When Ni2AuSn4 in R-3m is calculated with r²SCAN + Boltzmann transport (remark: this method missed its lab check), the phonon-limited electrical resistivity along a at 373 K is 10.1 μΩ cm, the electron-phonon resistivity at 373 K along [001] is 24.6 μΩ cm and the phonon-limited electrical resistivity at 373 K, averaged over directions is 12.5 μΩ cm.
We ran r²SCAN + Boltzmann transport on CaAu$_2$ in Imma, #74 (remark: this method missed its lab check) and found that its phonon-limited electrical resistivity along a at 373 K is 12.4 μΩ cm, its electron-phonon resistivity at 373 K along [010] is 22.6 μΩ cm, its electron-phonon resistivity at 373 K along [001] is 15.4 μΩ cm and its phonon-limited electrical resistivity at 373 K, averaged over directions is 15.8 μΩ cm.
We ran r²SCAN + Boltzmann transport on HfAu3 in Pmmn (with the a axis shorter than b) (remark: this method missed its lab check) and found that its phonon-limited electrical resistivity along a at 373 K is 27.7 μΩ cm, its electron-phonon resistivity at 373 K along [010] is 18.3 μΩ cm, its electron-phonon resistivity at 373 K along [001] is 43.3 μΩ cm and its phonon-limited electrical resistivity at 373 K, averaged over directions is 26.4 μΩ cm.
When Nb$_3$B$_4$ in Immm, #71 is calculated with PBEsol + Boltzmann transport (remark: the same calculation in r2SCAN missed its lab check), the phonon-limited electrical resistivity along a at 373 K is 10.0 μΩ cm, the electron-phonon resistivity at 373 K along [010] is 13.0 μΩ cm, the electron-phonon resistivity at 373 K along [001] is 14.3 μΩ cm and the phonon-limited electrical resistivity at 373 K, averaged over directions is 12.2 μΩ cm.
When WPt2 in Immm is calculated with RPBE + Boltzmann transport (remark: the same calculation in r2SCAN missed its lab check), the phonon-limited electrical resistivity along a at 373 K is 12.5 μΩ cm, the electron-phonon resistivity at 373 K along [010] is 26.5 μΩ cm, the electron-phonon resistivity at 373 K along [001] is 49.2 μΩ cm and the phonon-limited electrical resistivity at 373 K, averaged over directions is 21.7 μΩ cm.